Calculated properties

With r²SCAN shifted to the HSE06 gap + spin-orbit coupling, we obtain for Hf₃Pt₄Bi₄ (space group I-42m) a n∞ of 4.44, a high-frequency dielectric constant ε∞ of 19.7, a real part of the complex refractive index at 589 nm of 4.92, a double refraction at long wavelengths of 0.154, a birefringence at a wavelength of 589 nm of 0.369 and a photon energy hν at the 1 per micron onset of direct absorption of 0.71 eV.
With r²SCAN shifted to the HSE06 gap, we obtain for Hf2N2S (space group P63/mmc) a n∞ of 2.74, a high-frequency dielectric constant ε∞ of 7.48, a real part of the complex refractive index at 589 nm of 2.86, a double refraction at long wavelengths of 0.015, a birefringence at a wavelength of 589 nm of 0.015 and a photon energy hν at the 1 per micron onset of direct absorption of 3.81 eV.
Calculations on Hf2Ni2InSb (space group I-42d) with r²SCAN shifted to the HSE06 gap yield a n∞ of 4.54, a high-frequency dielectric constant ε∞ of 20.6, a real part of the complex refractive index at 589 nm of 4.40, a double refraction at long wavelengths of 0.003, a birefringence at a wavelength of 589 nm of 0.211 and a photon energy hν at the 1 per micron onset of direct absorption of 0.74 eV.
With r²SCAN shifted to the HSE06 gap, we obtain for BaSrP2O7 (space group Pnma) a n∞ of 1.61, a high-frequency dielectric constant ε∞ of 2.59, a real part of the complex refractive index at 589 nm of 1.62, a double refraction at long wavelengths of 0.002, a birefringence at a wavelength of 589 nm of 0.002 and a V-number of 76.
With r²SCAN shifted to the HSE06 gap, we obtain for CaSe₂O₅ (space group C2/c) a n∞ of 1.81, a high-frequency dielectric constant ε∞ of 3.29, a real part of the complex refractive index at 589 nm of 1.85, a double refraction at long wavelengths of 0.225, a birefringence at a wavelength of 589 nm of 0.255 and a V-number of 31.
Calculations on mullite-type Bi₂Ga₂Al₂O₉ with r²SCAN shifted to the HSE06 gap yield a n∞ of 1.98, a high-frequency dielectric constant ε∞ of 3.92, a real part of the complex refractive index at 589 nm of 2.02, a double refraction at long wavelengths of 0.026, a birefringence at a wavelength of 589 nm of 0.028 and a V-number of 31.
Calculations on Tl₂AgBiF₆ (space group C2/m) with r²SCAN shifted to the HSE06 gap yield a n∞ of 1.82, a high-frequency dielectric constant ε∞ of 3.31, a real part of the complex refractive index at 589 nm of 1.86, a double refraction at long wavelengths of 0.015, a birefringence at a wavelength of 589 nm of 0.018 and a V-number of 27.
With r²SCAN shifted to the HSE06 gap, we obtain for GaCrS3 (space group C2/c) a n∞ of 2.76, a high-frequency dielectric constant ε∞ of 7.63, a real part of the complex refractive index at 589 nm of 3.15, a double refraction at long wavelengths of 0.071, a birefringence at a wavelength of 589 nm of 0.073 and a photon energy hν at the 1 per micron onset of direct absorption of 2.17 eV.
Calculations on Rb₄TlLa₃O₈ (space group R-3m) with r²SCAN shifted to the HSE06 gap yield a n∞ of 1.95, a high-frequency dielectric constant ε∞ of 3.79, a real part of the complex refractive index at 589 nm of 2.02, a double refraction at long wavelengths of 0.110, a birefringence at a wavelength of 589 nm of 0.133 and a photon energy hν at the 1 per micron onset of direct absorption of 2.87 eV.
Calculations on CsPb2IF4 (space group P4/mmm) with r²SCAN shifted to the HSE06 gap + spin-orbit coupling yield a n∞ of 2.00, a high-frequency dielectric constant ε∞ of 4.00, a real part of the complex refractive index at 589 nm of 2.10, a double refraction at long wavelengths of 0.093, a birefringence at a wavelength of 589 nm of 0.128 and a V-number of 12.
Calculations on AgInF₆ (space group R-3) with r²SCAN shifted to the HSE06 gap yield a n∞ of 1.80, a high-frequency dielectric constant ε∞ of 3.22, a real part of the complex refractive index at 589 nm of 1.91, a double refraction at long wavelengths of 0.069, a birefringence at a wavelength of 589 nm of 0.117 and a V-number of 6.7.
Calculations on KFeCrF₆ (space group C2/c) with r²SCAN+U shifted to the HSE06 gap yield a n∞ of 1.46, a high-frequency dielectric constant ε∞ of 2.13, a real part of the complex refractive index at 589 nm of 1.47, a double refraction at long wavelengths of 0.022, a birefringence at a wavelength of 589 nm of 0.025 and a V-number of 56.
Calculations on Sr₃Mn₂TiO₉ (space group P-3m1) with r²SCAN+U shifted to the HSE06 gap yield a n∞ of 2.40, a high-frequency dielectric constant ε∞ of 5.74, a real part of the complex refractive index at 589 nm of 2.56, a double refraction at long wavelengths of 0.004, a birefringence at a wavelength of 589 nm of 0.005 and a V-number of 10.
With r²SCAN shifted to the HSE06 gap, we obtain for Ce₃Sb₂N₂ (space group C2/m) a n∞ of 5.03, a high-frequency dielectric constant ε∞ of 25.3, a real part of the complex refractive index at 589 nm of 3.35, a double refraction at long wavelengths of 1.082, a birefringence at a wavelength of 589 nm of 1.242 and a photon energy hν at the 1 per micron onset of direct absorption of 0.62 eV.
With r²SCAN+rVV10 shifted to the HSE06 gap, we obtain for Ag₃TeSe₃Cl (space group R3m) a n∞ of 2.62, a high-frequency dielectric constant ε∞ of 6.84, a real part of the complex refractive index at 589 nm of 3.15, a double refraction at long wavelengths of 0.271, a birefringence at a wavelength of 589 nm of 0.646 and a photon energy hν at the 1 per micron onset of direct absorption of 2.20 eV.
With r²SCAN shifted to the HSE06 gap, we obtain for NaBaIrH₆ (space group F-43m) a n∞ of 1.90, a high-frequency dielectric constant ε∞ of 3.61, a real part of the complex refractive index at 589 nm of 1.94, a V-number of 30, a photon energy hν at the 1 per micron onset of direct absorption of 4.84 eV and a calculated absorption onset relative to the band gap of 0.29 eV.
Calculations on Os₂OF₈ (space group C2/m) with r²SCAN+rVV10 shifted to the HSE06 gap yield a n∞ of 1.97, a high-frequency dielectric constant ε∞ of 3.89, a real part of the complex refractive index at 589 nm of 2.13, a double refraction at long wavelengths of 0.707, a birefringence at a wavelength of 589 nm of 0.990 and a photon energy hν at the 1 per micron onset of direct absorption of 3.31 eV.
Calculations on FrBaNbS₄ (space group P2₁/m) with r²SCAN+rVV10 shifted to the HSE06 gap yield a n∞ of 2.20, a high-frequency dielectric constant ε∞ of 4.84, a real part of the complex refractive index at 589 nm of 2.33, a double refraction at long wavelengths of 0.086, a birefringence at a wavelength of 589 nm of 0.113 and a V-number of 12.
When Bi2O3 (cubic) is measured, the refractive index is 2.42 (at 589 nm). Calculations on Bi₂O₃ (space group Pbcn) with r²SCAN+rVV10 shifted to the HSE06 gap yield a n∞ of 2.35, a high-frequency dielectric constant ε∞ of 5.52, a real part of the complex refractive index at 589 nm of 2.46, a double refraction at long wavelengths of 0.146, a birefringence at a wavelength of 589 nm of 0.169 and a V-number of 17.
Calculations on ordered BiIn₂.₂₅Ga₀.₇₅S₆ (space group Pm) with r²SCAN+rVV10 shifted to the HSE06 gap yield a n∞ of 2.70, a high-frequency dielectric constant ε∞ of 7.31, a real part of the complex refractive index at 589 nm of 2.93, a double refraction at long wavelengths of 0.079, a birefringence at a wavelength of 589 nm of 0.096 and a photon energy hν at the 1 per micron onset of direct absorption of 2.97 eV.
With r²SCAN+U+rVV10 shifted to the HSE06 gap, we obtain for Cs₂GaTiBr₆ (space group Immm) a n∞ of 2.04, a high-frequency dielectric constant ε∞ of 4.14, a real part of the complex refractive index at 589 nm of 2.18, a photon energy hν at the 1 per micron onset of direct absorption of 2.54 eV, a calculated absorption onset relative to the band gap of 0.14 eV and a photon energy hν at the 10 per micron onset of direct absorption of 3.30 eV.
Calculations on C5H8O3 (space group C2/c) with r²SCAN+rVV10 shifted to the HSE06 gap yield a n∞ of 1.57, a high-frequency dielectric constant ε∞ of 2.45, a real part of the complex refractive index at 589 nm of 1.58, a double refraction at long wavelengths of 0.142, a birefringence at a wavelength of 589 nm of 0.148 and a V-number of 74.
With r²SCAN shifted to the HSE06 gap, we obtain for ordered SrHf₀.₂₅Ti₀.₇₅O₃ (space group Cmmm) a n∞ of 2.15, a high-frequency dielectric constant ε∞ of 4.61, a real part of the complex refractive index at 589 nm of 2.22, a double refraction at long wavelengths of 0.008, a birefringence at a wavelength of 589 nm of 0.006 and a V-number of 22.
With r²SCAN shifted to the HSE06 gap, we obtain for K₃Cd₂PuO₆ (space group C2/m) a n∞ of 1.91, a high-frequency dielectric constant ε∞ of 3.64, a real part of the complex refractive index at 589 nm of 1.95, a double refraction at long wavelengths of 0.081, a birefringence at a wavelength of 589 nm of 0.091 and a V-number of 30.